DFT results

Crystal & Symmetry & Case & Method & Remark & Result & measured \\
\hline
Mg3Si2GeP6 & P31m, #157 & - & MACE-MPA-0 (machine-learned potential) & - & elastic constant C44 15.57 GPa; Poisson's ratio (Hill average) 0.364; longitudinal speed of sound in a polycrystal 5.522 km/s; transverse speed of sound in a polycrystal 2.551 km/s; elastic Debye temperature 304.7 K & - \\
magnesium dibromide (MgBr2) & R-3m, #166 & - & PET-MAD-S 1.6+D3(BJ) (machine-learned potential) & - & elastic constant C44 5.64 GPa; Poisson's ratio (Hill average) 0.241 & - \\
InGaSeTe & R3m & - & SevenNet-0+D3(BJ) (machine-learned potential) & - & elastic constant C44 5.05 GPa & - \\
PbSnSi6 & R3m, #160 & on the lattice of SnGeSi6 & LDA & - & elastic constant C44 41.49 GPa; Poisson's ratio (Hill average) 0.300; longitudinal speed of sound in a polycrystal 5.849 km/s; transverse speed of sound in a polycrystal 3.128 km/s; elastic Debye temperature 375.6 K & - \\
ordered In0.5Ga0.5As & P3m1, #156 & on the lattice of InGaSb2 & PET-OMat-S (machine-learned potential) & - & elastic constant C44 20.00 GPa; Poisson's ratio (Hill average) -0.002; longitudinal speed of sound in a polycrystal 3.219 km/s; transverse speed of sound in a polycrystal 2.278 km/s; elastic Debye temperature 228.4 K & - \\
hcp aluminium & P6_3/mmc, #194 & - & PET-OMat-S (machine-learned potential) & - & elastic constant C44 4.62 GPa; Poisson's ratio (Hill average) 0.415; longitudinal speed of sound in a polycrystal 5.889 km/s; transverse speed of sound in a polycrystal 2.244 km/s; elastic Debye temperature 297.6 K & Al (Fm-3m): transverse speed of sound = 3.1 km/s (273 K); Al (phase not stated): Poisson's ratio = 0.35 (298 K, approximate, includes dilute alloys), longitudinal speed of sound = 6.42 km/s (bulk (plate) velocity), Debye temperature = 390 K (100 to 300 K, calorimetric, chosen to fit specific heat at 100-300 K) \\
ordered Sn0.375Ge0.375Si0.25 & P3m1, #156 & - & PET-OMat-S (machine-learned potential) & - & elastic constant C44 24.92 GPa; Poisson's ratio (Hill average) 0.263; Vickers hardness (empirical estimate) 4.169 GPa; longitudinal speed of sound in a polycrystal 4.229 km/s; transverse speed of sound in a polycrystal 2.400 km/s; elastic Debye temperature 263.9 K & - \\
Pb9Sn4Si3 & P3m1, #156 & - & PET-MAD-S 1.6 (machine-learned potential) & - & elastic constant C44 13.68 GPa & - \\
AlGaIn2Se6 & P-6m2, #187 & - & PBEsol+D3(BJ)-ATM & doubtful & elastic constant C44 31.13 GPa; Poisson's ratio (Hill average) 0.374; longitudinal speed of sound in a polycrystal 4.128 km/s; transverse speed of sound in a polycrystal 1.854 km/s; elastic Debye temperature 216.9 K & - \\
Al3GaIn2N6 & P3m1, #156 & - & PET-OMAD-S+D3(BJ) (machine-learned potential) & - & elastic constant C44 134.7 GPa; Poisson's ratio (Hill average) 0.229; longitudinal speed of sound in a polycrystal 8.095 km/s; transverse speed of sound in a polycrystal 4.801 km/s; elastic Debye temperature 743.4 K & - \\
Al3PAs2 & P3m1, #156 & on the lattice of Ga3PAs2 & PET-MAD-S 1.6 (machine-learned potential) & - & elastic constant C44 36.98 GPa; Poisson's ratio (Hill average) 0.260; longitudinal speed of sound in a polycrystal 6.274 km/s; transverse speed of sound in a polycrystal 3.573 km/s; elastic Debye temperature 422.5 K & - \\
Zn2SSe & P-4m2 & - & Stillinger-Weber (force field) & - & elastic constant C44 46.01 GPa; Poisson's ratio (Hill average) 0.316; longitudinal speed of sound in a polycrystal 5.298 km/s; transverse speed of sound in a polycrystal 2.746 km/s; elastic Debye temperature 329.2 K & - \\
CdZn5S3Te3 & P3m1 & - & Stillinger-Weber (force field) & - & elastic constant C44 25.51 GPa; Poisson's ratio (Hill average) 0.338; longitudinal speed of sound in a polycrystal 5.055 km/s; transverse speed of sound in a polycrystal 2.500 km/s; elastic Debye temperature 286.7 K & - \\
Ga2In5Sb7 & R3m, #160 & - & MACE-MPA-0 (machine-learned potential) & - & elastic constant C44 16.28 GPa & - \\
Ga3In2PAs4 & R3m, #160 & - & PBE+D3 & - & elastic constant C44 29.98 GPa; Poisson's ratio (Hill average) 0.264; Vickers hardness (empirical estimate) 5.101 GPa; longitudinal speed of sound in a polycrystal 4.545 km/s; transverse speed of sound in a polycrystal 2.575 km/s; elastic Debye temperature 291.2 K & - \\
ZrSi5C6 & P3m1, #156 & - & GFN1-xTB (tight binding) & - & elastic constant C44 -58.74 GPa & - \\